First-principles data

| compound | case | method | average distance between the defect H atom and 2 neighboring Si atoms [Å] | net μ_spin [μB] |
|---|---|---|---|---|
| zircon (ZrSiO4) | H_i defect, charge -1, C2h symmetry | r²SCAN | 1.613 | 0 |